Computed values

## LiSrN [P4/nmm]
r2SCAN+rVV10 results
remark: without LO-TO splitting
highest-frequency Γ mode without LO–TO splitting: 518 cm^-1

## MoInBiO6 [Pca2_1, orthorhombic]
r2SCAN, of the electrons alone, at long wavelengths results
n: 2.319
refractive index anisotropy (Δn): 0.097